Formula, Symmetry, Case, Method, Remark, Result
tetragonal SrRu2GeP, No. 107, "Pd on the Ru site, 1 in 10", DFT-HSE06, -, substitution energy -0.28 eV
Hf5Ir3, P63/mcm, "Sc substituting for Hf (8-fold site), 1 in 20", DFT-r2SCAN, -, density of electronic states g(E) within roughly 0.4 eV on either side of the Fermi level 0.816 states/eV per atom
tetragonal Pt3Al, No. 127, "Be on the Pt site (site 3 of 3), 1 in 24", DFT-r2SCAN, -, substitution energy -0.28 eV
tetragonal MnNi5P, No. 123, -, DFT-HSE06, -, density of electronic states g(E) within roughly 0.4 eV on either side of the Fermi level 0.277 states/eV per atom; spin polarization near EF -6.97 %; maximum spin magnetic moment on a single atom 4.102 Bohr magnetons
monoclinic calcium orthovanadate, No. 12, "Pd on the Ca site (site 1 of 2), 1 in 12", PBEsol+DMFT, -, highest long-lived on-site d-electron moment in the paramagnetic (PM) phase 1.666 Bohr magnetons; largest instantaneous d-shell magnetic moment 1.759 Bohr magnetons
tetragonal SrBe2N2, No. 140, "(100) facet, 11.2 Å film", DFT-HSE06, -, electron affinity χ 2.52 eV
triclinic BiTe2Br4, No. 2, "atomically thin sheet, 1 layer", DFT (LDA), -, electron affinity χ 5.44 eV
Hf2CSe MAX phase, -, "(11-20) facet, 8.5 Å film", DFT-HSE06, doubtful: it includes the strain energy of another functional's geometry, specific surface energy 2.27 J m-2